Calculated properties

At the r2SCAN, static, by perturbation theory level, PON (Ima2) shows a largest static nonlinear optical coefficient d for parallel polarisations of 2.91 pm/V and a static Kurtz–Perry effective NLO coefficient dKP of 2.16 pm/V.
According to r2SCAN, static, by perturbation theory, PH7ClF3 (P1) has a largest static nonlinear optical coefficient d for parallel polarisations of 4.42 pm/V and a static Kurtz–Perry effective NLO coefficient dKP of 2.52 pm/V.
At the the static χ⁽²⁾, static, by perturbation theory level, Nb3TeIBr3Cl3 (P-3m1) shows a largest static nonlinear optical coefficient d for parallel polarisations of 0.00 pm/V and a static Kurtz–Perry effective NLO coefficient dKP of 0.00 pm/V.
According to r2SCAN, static, by perturbation theory, CsTiBO4 (F-43m) has a largest static nonlinear optical coefficient d for parallel polarisations of 6.75 pm/V and a static Kurtz–Perry effective NLO coefficient dKP of 4.94 pm/V.